Calculated properties

| compound | space group | case | theory | remark | result |
|---|---|---|---|---|---|
| vitreous Si4O5N2 | - | reaction Si-O + H2O → Si-OH + H-O of one molecule with one Si-O bond, a single typical 1.62 Å bond between the attacked Si (bound to 4 O) and the leaving O (bound to 2 Si, bond angle 128°) | PBE0-D3(BJ) on r2SCAN+rVV10 geometries | not checked against measurements; a learned potential made the glass | energy of the molecule beside the bond before it reacts (relative to the free gas and the empty glass) -0.41 eV |
| isolated neutral P–Se atom pair | - | head-on impact, CM-frame energies, lowest electronic state obtained | scalar-relativistic PBE0 | not checked against measurements | distance of closest approach (at 1000 eV) 0.505 Å; distance of closest approach (at 3000 eV) 0.332 Å |
| AlN | - | C interstitial, charge +1, spin 1/2, about Cs symmetry, nucleus: Al with 4 N at 1.85 to 1.91 Å, 1.91 Å from the atom with the most spin | DFT-HSE06 | the isotropic part lacks core polarization | isotropic ²⁷Al hyperfine coupling a -5.84 MHz; axial ²⁷Al hyperfine coupling b (A∥ = a + 2b) -0.70 MHz |
| TiSi2 | Cmcm, #63 | randomly distributed substitutional Ti on Si sites, 12.1 defects per 100 lattice sites, i.e. 18% of the Si sublattice, static lattice, directionally averaged | LDA + Kubo-Greenwood on PBEsol geometries | not checked against measurements; a cell changed shape, which a film might not allow | residual resistivity 192 μΩ cm; residual resistivity per defect concentration 16 μΩ cm per % of sites |
| melt-quenched amorphous InGaZnO4 (quench rate 270 K/ps) | - | O atom (bonded to 3 In and 1 Zn at 2.09 to 2.35 Å), no defects, quench #5 | r2SCAN with semicore states | such values missed their lab check; a learned potential made the glass | quadrupole coupling C_Q of ¹⁷O -3.57 MHz |
| pristine W(110) compared with an amorphous Si3N4 surface carrying 4.3 NH2 and 4.3 NH groups per nm² | - | initial uptake of tricarbonyl(cycloheptatriene)molybdenum after the inhibitor trimethoxy(propyl)silane (100 Pa; a full layer wherever it stays), at 10 Pa precursor | transition-state theory on rev-vdW-DF2//r2SCAN+rVV10 (no better than guessing on published processes) | this method missed its lab check on sticking probabilities; first steps on ideal surfaces, not a film's selectivity; one patch of a glass that a learned potential made; the slab has a lower form; this approach missed its lab check on selectivity | log10 of the uptake rate on W(110) over that on Si3N4 (150 °C) 1.5 |
| H-adsorbed Ir(111) (θ = 1.3 H/nm², initially adsorbate-free surface) | - | removal of one surface atom as IrH(g), 0.76 nm^2 surface supercell | r2SCAN+rVV10 | not checked against measurements; an upper bound | removal energy (at the easiest site found, with any ligands taken from the surface) 8.92 eV |
| N dopant at the O site of amorphous In-Zn-O with cation ratio In:Zn = 2:1 | - | oxygen site, original nearest neighbors: Zn 2.09 Å, In 2.15 Å, In 2.17 Å, In 2.21 Å | DFT-HSE06 | a learned potential made the glass; not checked against measurements, and a related check on crystals missed; a single hole may be bound too weakly; one site in one model | transition level below conduction band (+1/0) 0.01 eV; transition level below conduction band (0/-1) 0.39 eV; transition level above valence band (+1/0) 1.80 eV; transition level above valence band (0/-1) 1.43 eV |
| aqueous conversion of [VO2(C2H4O2)(H2O)3]⁺ (distorted octahedral, singlet, ligand bound by 1 carboxyl O, protonated at carboxyl O) to [VO(C2H3O2)(OH)(H2O)2]⁺ (octahedral, singlet, ligand bound by 2 carboxyl O) | - | balanced by liquid water; ligand, in any protonation state: acetate | PBE0-D3(BJ)/SMD//B3LYP-D4 with no outer waters | not checked against measurements | standard Gibbs energy change at 25 °C 8.7 kJ/mol |
| NbSi2 | P6222, #180 | random distribution of niobium vacancies, 3.2 defects per 100 lattice sites, i.e. 10% of the Nb sublattice, static lattice, directionally averaged | LDA + Kubo-Greenwood on PBEsol geometries | not checked against measurements | residual resistivity 173 μΩ cm; residual resistivity per defect concentration 54 μΩ cm per % of sites |
| polar orthorhombic (Pca21) Hf0.75Zr0.25O2 with uncompensated vacancies on 3.12% of the O sites | - | stress-free, one quasi-random Hf24Zr8O62 cell, uniform polarization reversal with oxygen crossing the cation planes, through Pbcm | r2SCAN+rVV10 | this method missed its lab check; real films switch at far lower fields | intrinsic coercive field from the path's steepest slope (forward) 15.2 MV/cm; intrinsic coercive field from the path's steepest slope (backward) 15.1 MV/cm |
| polar Pca2₁ HfO2 containing Al on 6.25% of cation sites together with compensating O-site vacancies on 1.56% of O sites | - | film orientation (111), +1% biaxial strain, Hf30Al2O63 simulation cell, one quasi-random structure | r2SCAN+rVV10 | - | mean Bader charge of Al 2.59 e; mean Bader charge of Hf 2.73 e; mean Bader charge of O -1.38 e |
| dehydrated a-SiO2 surface carrying free OH groups (1.4 per nm²) alongside strained, exposed Si atoms | - | C atom (bonded to 2 O and C) of intact adsorbed EtCOOH, surface concentration Γ = 0.69 nm⁻² | r2SCAN on r2SCAN+rVV10 geometries | one small patch, and a learned potential made the glass; the surface is metastable, as it has a lower form; at best metastable, as a reacted form is lower; less sure, as electrons probably drifted into a level that the hole pulls down | Bader charge of C (with the core hole, counting its charge) 0.45 e; adsorbate's gain of Bader electrons with the core hole (which overstates the charge transfer) 0.26 |
| vacuum-separated HfO2 (110) slab containing 8 cation planes and constructed from the non-centrosymmetric orthorhombic structure (space group Pca2_1) | - | top and bottom surfaces each with 1 adsorbed H2O per 36 Å² cell, polar direction c | one-shot HSE06 on r2SCAN+rVV10 orbitals and geometries | not checked against measurements; sensitive to the arrangement of H | change in ionisation energy from the bare film (from the bulk band edge, mean of both faces) 0.28 eV |
| formation of the TeO⁺/O⁻ ion pair in electron collisions with free TeO2 molecules | - | - | CCSD(T)//ωB97X-D3(BJ) | not checked against measurements | thermochemical threshold energy at 0 K 11.67 eV |
| rutile SnO2 | P42/mnm, #136 | H incorporated on the O sublattice, in the q = +1 charge state | r2SCAN + T-matrix | not checked against measurements; the defect's scattering is probably a little low; a weak resonance can come from the cell's size; rough, as a distortion around the defect is nearly unstable | resonant phonon-scattering frequency 2.0 THz |